With r2SCAN+rVV10, we obtain for the (001) facet of manganese aluminum telluride (MnAl2Te4) (I-42m) an IP of 5.11 eV.